Simulation summary

amorphous In-Ga oxide (In:Ga = 1:5), Ga atom (bonded to 5 O; to 4 O without the defect; 3.87 Å from the defect) at an O vacancy (charge 0; the missing O was bonded to 3 Ga; nearest metals Ga at 1.9 Å, Ga at 2.2 Å, Ga at 2.4 Å, Ga at 2.6 Å and Ga at 3.9 Å) by HSE06 on r2SCAN geometries (remark: such values missed their lab check; a learned potential made the glass) => C_Q(⁷¹Ga) 14.9 MHz
non-crystalline Ga-Zn oxide of metal composition Ga:Zn = 2:1, Ga atom (bonded to 4 O at 1.80 to 1.89 Å) (the higher in coupling of 2 such), defect-free, melt-quenched sample 3 by LAK on r2SCAN geometries (remark: such values missed their lab check; a learned potential made the glass) => C_Q(⁷¹Ga) -15.8 MHz
non-crystalline Ga-Zn oxide of metal composition Ga:Zn = 1:1, Ga atom (bonded to 4 O; 3.85 Å from the defect) at interstitial H (charge +1; as a hydroxyl; nearest metals Zn at 2.5 Å, Ga at 2.5 Å, Ga at 2.5 Å, Ga at 2.6 Å and Zn at 2.8 Å) by LAK on r2SCAN geometries (remark: such values missed their lab check; a learned potential made the glass; includes a lasting rearrangement of the glass) => C_Q(⁷¹Ga) 11.7 MHz
non-crystalline Ga-Zn oxide of metal composition Ga:Zn = 5:1, Ga atom (bonded to 4 O; 3.77 Å from the defect) at an O vacancy (charge +2; the missing O was bonded to 3 Ga; nearest metals Ga at 1.8 Å, Ga at 2.4 Å, Ga at 2.6 Å, Ga at 2.9 Å and Ga at 3.3 Å) by r2SCAN (remark: such values missed their lab check; a learned potential made the glass; includes a lasting rearrangement of the glass) => C_Q(⁷¹Ga) 19.4 MHz, η (EFG) 0.87
amorphous Ga2O3, Ga atom (bonded to 4 O; 3.79 Å from the defect) at an O vacancy holding one H (charge -1; as H on metal; the missing O was bonded to 3 Ga; nearest metals Ga at 1.4 Å, Ga at 1.7 Å, Ga at 2.1 Å, Ga at 3.1 Å and Ga at 3.5 Å) by HSE06 on r2SCAN geometries (remark: such values missed their lab check; a learned potential made the glass; metals trap two of the electrons) => C_Q(⁷¹Ga) 14.6 MHz
amorphous In-Ga oxide (In:Ga = 1:2), Ga atom (bonded to 4 O; 3.75 Å from the defect) at interstitial H (charge +1; as a hydroxyl; nearest metals Ga at 2.4 Å, Ga at 2.5 Å, In at 2.6 Å, Ga at 2.9 Å and In at 3.3 Å) by LAK on r2SCAN geometries (remark: such values missed their lab check; a learned potential made the glass; includes a lasting rearrangement of the glass) => C_Q(⁷¹Ga) -28.7 MHz
amorphous In-Ga-Zn oxide (In:Ga:Zn = 1:4:1), Ga atom (bonded to 5 O; 3.72 Å from the defect) at an O vacancy with one H 2.6 Å away (charge -1; as H on metal; the missing O was bonded to 1 In and 2 Ga; the metals nearest to the vacant site are Ga at 1.4 Å, In at 1.9 Å, Ga at 2.1 Å, Zn at 3.1 Å and Ga at 3.4 Å) by HSE06 on r2SCAN geometries (remark: such values missed their lab check; a learned potential made the glass; metals trap two of the electrons, and in HSE06 such forms are almost never as stable as charge +1) => C_Q(⁷¹Ga) 11.3 MHz